Computed values

r2SCAN meta-GGA run on tetragonal GaKGeS₄ (I-4) finished: energy of formation = -0.88 eV/atom
r2SCAN meta-GGA run on Ba4ZnCuO6 (C2/m) finished: energy of formation = -2.26 eV/atom
HSE06 hybrid DFT run on trigonal Zr₃SnCGe₃ (P3m1) finished: energy of formation = 0.25 eV/atom
r2SCAN meta-GGA run on Ca2CdAs2 (Cmc21) finished: energy of formation = -1.12 eV/atom
MACE-MPA-0+D3(BJ) (machine-learned potential) run on MgCd2Zn2Se5 (Imm2) finished: energy of formation = -0.74 eV/atom
r2SCAN meta-GGA run on orthorhombic GaYMgO₄ (Imma) finished: energy of formation = -2.85 eV/atom
HSE06 hybrid DFT run on Ta3W2Ru (P4/mmm) finished: energy of formation = -0.31 eV/atom
PET-OMAD-S (machine-learned potential) run on triclinic Zn₂GeSiBiSb₃ (P1) finished: energy of formation = 0.08 eV/atom
HSE06 hybrid DFT run on LiMgSeI (R3m) finished: energy of formation = -1.37 eV/atom
r2SCAN meta-GGA run on trigonal TiNb₃TaN₅ (P3m1) finished: energy of formation = -1.39 eV/atom
r2SCAN meta-GGA run on trigonal ZnCo₂HfGe₂ (P-3m1) finished: energy of formation = -0.25 eV/atom
r2SCAN+D3(BJ) run on tetragonal ordered LiIn₀.₅Ga₀.₅Te₂ (I-4) finished: energy of formation = -0.75 eV/atom
DFT (PBEsol) run on rhombohedral Sc₂Zn₂MgO₆ (R3m) finished: energy of formation = -2.59 eV/atom
DFT (PBEsol) run on monoclinic AlZn₂NaSe₃S (Cm) finished: energy of formation = -0.83 eV/atom
r2SCAN meta-GGA run on Sn3PbSi (R3m) finished: energy of formation = 0.18 eV/atom
RPA@r2SCAN run on RuPdP (F-43m) finished: energy of formation = -0.41 eV/atom